- gaseous Se(CF3), name: (trifluoromethyl)selenium: ωB97M-V//ωB97X-D3(BJ) (remark: not checked against measurements) vertical ionization energy 10.19 eV, adiabatic ionization energy 9.96 eV, vertical electron affinity 2.72 eV, adiabatic electron affinity 2.90 eV, anion vertical detachment energy 3.06 eV
- palladium silicide [P-62m], N interstitial defect, most stable site, N next to 2 Si: r²SCAN shortest N-Si distance 1.77 Å, distance of N from the nearest ideal Si site 1.75 Å
- the gas-phase dissociative electron attachment e⁻ + NiCl2(OMe2) → NiCl2⁻ + Me2O: B2GP-PLYP-D3(BJ)//ωB97X-D3(BJ) (remark: not checked against measurements) thermochemical threshold energy at 0 K -2.44 eV
- Si-terminated CoSi2(111) surface with one Si atom at 4.5 Å depth replaced by Rh: rev-vdW-DF2 height of Rh above the clean surface's top atoms -4.52 Å, displacement of Rh from the lattice site 0.02 Å, distance from Rh to the nearest Co 2.35 Å, distance from Rh to the nearest Si 2.68 Å, Bader charge of Rh -0.33 e, largest displacement of a host atom 0.06 Å
- polar orthorhombic (Pca21) Hf0.5Zr0.5O2 with Ba on 3.12% of the cation sites and compensating vacancies on 1.56% of the O sites, (111) film at +3% biaxial strain, one quasi-random Zr16Hf15BaO63 cell: r²SCAN+rVV10 effective coordination number of Ba 7.1, mean bond length of Ba 2.617 Å, effective coordination number of Hf 6.4, mean bond length of Hf 2.137 Å, effective coordination number of Zr 6.3, mean bond length of Zr 2.149 Å
- hafnon (hafnium silicate), Mo on the Hf site, with the pure elements as reservoirs: HSE (remark: a hybrid suits this metal reservoir poorly; not checked against measurements) formation energy with Fermi level at valence band top (charge -4) 31.35 eV
- decomposition of surface-bound SiH2 to surface-bound SiH and hydrogen adatom on Ir(211): rev-vdW-DF2 (remark: the saddle is mainly another motion than the bond's breaking) Si-H distance in the transition state (breaking bond) 1.55 Å, magnitude of the transition state's imaginary frequency (rigid slab) 139 cm-1, net Bader charge on the adsorbate in the transition state 0.64 e, zero-point correction to the forward barrier -0.04 eV
- gas-phase reaction VBr2 → VBr + Br: a collision-limit estimate on ωB97M(2)//PBE0-D3(BJ) (remark: not checked against measurements) log10 of an upper bound on the high-pressure rate constant in s⁻¹ (200 °C) -28.2, log10 of an upper bound on the high-pressure rate constant in s⁻¹ (300 °C) -20.3, log10 of an upper bound on the high-pressure rate constant in s⁻¹ (400 °C) -14.8
- vapor-phase conversion of RhH(CO)3 into RhH2(SiH3)(CO)3 via SiH4 oxidative addition: ωB97M-V//ωB97X-D3(BJ) (remark: this method missed its lab check on transition metals' reaction enthalpies) reaction enthalpy at 298 K -59.0 kJ/mol, Gibbs energy of reaction at 100 °C and 1 bar -5.1 kJ/mol, Gibbs energy of reaction at 200 °C and 1 bar 9.8 kJ/mol, Gibbs energy of reaction at 300 °C and 1 bar 24.5 kJ/mol, Gibbs energy of reaction at 400 °C and 1 bar 39.1 kJ/mol
- the gas-phase dissociative ionization e⁻ + HfMeCl2 → HfMeCl⁺ + Cl + 2 e⁻: B2GP-PLYP-D3(BJ)//ωB97X-D3(BJ) (remark: not checked against measurements) thermochemical threshold energy at 0 K 12.16 eV
- gas-phase ion-pair formation e⁻ + SbH2(iPr) → SbH2⁻ + iPr⁺ + e⁻: CCSD(T)//ωB97X-D3(BJ) (remark: not checked against measurements) thermochemical threshold energy at 0 K 8.21 eV
- gaseous W(CO)4(PH3), name: tetracarbonyl(phosphine)tungsten: ωB97X-D3(BJ) Hirshfeld charge on the W atom 0.08 e, least positive Hirshfeld charge on one carbonyl ligand -0.14 e, most positive Hirshfeld charge on one carbonyl ligand -0.04 e, Hirshfeld charge on the phosphine ligand 0.20 e